MgHf4In5 (P4/mmm) by r2SCAN → formation energy -0.22 eV atom⁻¹
ZrTaW<sub>14</sub> (Cmmm), neutral V<sub>W</sub> defect (site 2 of 6), calculated in a cell of 32 atoms by r²SCAN+SOC → electronic DOS in a window of about ±0.4 eV centered on the Fermi energy 0.473 states/eV per atom
Sc<sub>3</sub>Pt<sub>2</sub>Al (Immm), (100) facet, 7.1 Å thick by HISS+SOC → calculated bandgap energy 0.00 eV
AlCl3 (R-3, no. 148) by HSE06+D3 → calculated bandgap energy 6.97 eV
CoCu<sub>2</sub>Al<sub>3</sub> (P3m1), (11-20) facet, 6.8 Å thick by PBEsol+DMFT → largest screened d-shell local moment in the paramagnetic phase 0.791 μB, max. d-shell μ<sub>inst</sub> 1.496 μB, effective mass enhancement 1.824
In4AlGa5As8Bi2 (C2) by PET-OMat-S (machine-learned potential) → G<sub>Hill</sub> 27.32 GPa, VRH-averaged elastic modulus E 68.98 GPa, maximum zone-centre vibrational frequency of the computational cell 305.1 1/cm, formation energy referenced to the I-4m2 phases of In<sub>2</sub>Al<sub>3</sub>As<sub>4</sub>Bi and In<sub>2</sub>Ga<sub>3</sub>As<sub>4</sub>Bi 4.010 meV atom⁻¹, ν<sub>H</sub> 0.263, polycrystalline P-wave velocity 3.928 km s⁻¹
Cd4ZnSe5 (R3m), (11-20) surface, 6.3 Å film by PBEsol → surface energy γ 0.36 J/m^2
GaS (R-3m), Mo substituting for S, 1 in 14 by PBEsol → total magnetization of the cell 2 μB, largest atomic spin magnetic moment 2.263 μB
Co<sub>5</sub>PdHfGe<sub>4</sub> (Amm2) by rMS-RPBEl → electronic DOS in a window of about ±0.4 eV centered on the Fermi energy 0.687 states/eV per atom
Rh<sub>3</sub>Cu<sub>4</sub> (I4/mmm), Ag<sub>Rh</sub> defect (next to 8 Cu and 4 Rh), 6.67% Ag substitution by r2SCAN → a 2.691 Å, length of lattice vector c 24.41 Å, avg. dopant–NN distance (12 neighbors) 2.662 Å, ΔV<sub>atom</sub>/V<sub>atom</sub> 0.653 %
Sr3GeO (Pnma) by LAK (remark: doubtful: it includes the strain energy of another functional's geometry) → formation energy -1.54 eV atom⁻¹
SrBe<sub>2</sub>P<sub>2</sub> (I4/mmm) by PBEsol → atomic volume 16.3 Å³/atom
Ba<sub>2</sub>SO (P-4m2) by PBEsol → atomic volume 32.5 Å³/atom
BaRhPdSb<sub>2</sub> (P4/nmm), (100) facet, 4.7 Å thick by HISS → electronic DOS in a window of about ±0.2 eV centered on the Fermi energy 0.325 states/eV per atom
LaY<sub>4</sub>Se<sub>5</sub> (R-3m), neutral H<sub>i</sub> defect, 30-atom supercell, elemental reference states by r²SCAN+SOC → defect formation enthalpy ΔH<sub>f</sub> -0.18 eV
HfZrS2Se2, sheet by PBEsol → ionization potential 5.81 eV